Computed values

formula & system & theory & remark & ¹¹⁵In hyperfine tensor average (A$_{xx}$ + A$_{yy}$ + A$_{zz}$)/3 [MHz] & ¹¹⁵In hyperfine interaction along the principal axis of weakest coupling [MHz] & A$_{mid}$(¹¹⁵In) (hyperfine principal value of intermediate magnitude) [MHz] & principal ¹¹⁵In hyperfine coupling constant of greatest magnitude [MHz] \\
\hline
amorphous InGaZnO4 of low density (5.24 g/cm³) & In atom (neighbours O at 2.06, 2.08, 2.16, 2.16 and 2.23 Å; nearest metal In at 3.21 Å; 4.41 Å from the defect) at an O vacancy (charge +1; the missing O was bonded to 1 In and 2 Zn; nearest metals Zn at 2.0 Å, In at 2.2 Å, Zn at 2.9 Å, Ga at 3.1 Å and Ga at 3.3 Å) & HSE06 on r2SCAN geometries & not checked against measurements; a learned potential made the glass; it may ionize in a larger cell; this method's Ga and In couplings were 30 to 70% too small in two measured radicals; the isotropic part lacks core polarization; this form is never the stable one in HSE06 & 261 & 259 & 260 & 263 \\